According to hybrid DFT (HSE06), Sr4CoNbO8 in Cmmm has a calculated bandgap of 3.68 eV.